DFT results

At the DFT-r2SCAN level, ZrNbWN3 [P-3m1, no. 164] shows an average volume per atom of 10.9 Å³ per atom.

At the DFT-r2SCAN level, CsCl-type ruthenium monosilicide [Pm-3m, no. 221] (ε_[111] = -2.4%, uniaxial) shows a lowest zone-center optical phonon frequency (negative if imaginary) of 214.2 cm^-1.

At the DFT-PBEsol level, CoAl2Si [P63/mmc] shows a density of states N(E) averaged over approximately EF ± 0.2 eV of 0.418 states/eV per atom.

According to BEEF-vdW, Li2InAlSeS3 [P1, no. 1] (-1.6% equibiaxial strain in (001)) has an average volume per atom of 22.2 Å³ per atom.